Calculated properties

Within a test of r2SCAN's magnetic order (no splitting calculated), Cu2K3O4 (Cmcm) is found to have a HSE06 mean altermagnetic band splitting of 0.000 eV.
Within a test of r2SCAN's magnetic order (no splitting calculated), OsNCl4 (Cmc2_1) is found to have a HSE06 mean altermagnetic band splitting of 0.000 eV.
VFeOF6 (Ima2) was studied in a test of r2SCAN+U's magnetic order (no splitting calculated), where its HSE06 mean altermagnetic band splitting equals 0.000 eV.
Within a study of an altermagnet's splitting in HSE06 (with r2SCAN+rVV10's k-mesh correction), CuTlCl2F (Cmme) (remark: from a coarse k-mesh) is found to have a HSE06 mean altermagnetic band splitting of 0.033 eV.
FeNi2OF5 (Pmn2_1) was studied in HSE06 (remark: from a coarse k-mesh), where its HSE06 mean altermagnetic band splitting equals 0.000 eV.
calcite-type FeBO3 (R-3c) was studied in a study of an altermagnet's splitting in HSE06 (with r2SCAN+U's k-mesh correction), where its HSE06 mean altermagnetic band splitting equals 0.068 eV.
ferrous fluoride (Pbca) was studied in a study of an altermagnet's splitting in HSE06 (with r2SCAN+U's k-mesh correction) (remark: from a coarse k-mesh), where its HSE06 mean altermagnetic band splitting equals 0.004 eV.
Within HSE06, Cr2NaF6 (P2_1) (remark: from a coarse k-mesh) is found to have a HSE06 mean altermagnetic band splitting of 0.001 eV.
Within a study of an altermagnet's splitting in HSE06 (with r2SCAN's k-mesh correction), NiLiCl3 (R3c) (remark: from a coarse k-mesh) is found to have a HSE06 mean altermagnetic band splitting of 0.018 eV.
vanadium(III) chloride (P-1) was studied in a test of r2SCAN+U+rVV10's magnetic order (no splitting calculated), where its HSE06 mean altermagnetic band splitting equals 0.000 eV.
Within a test of r2SCAN+rVV10's magnetic order (no splitting calculated), iron(III) tantalate (P2/c) is found to have a HSE06 mean altermagnetic band splitting of 0.000 eV.
iron trifluoride (P4_2/mnm) was studied in a test of r2SCAN+U's magnetic order (no splitting calculated), where its HSE06 mean altermagnetic band splitting equals 0.000 eV.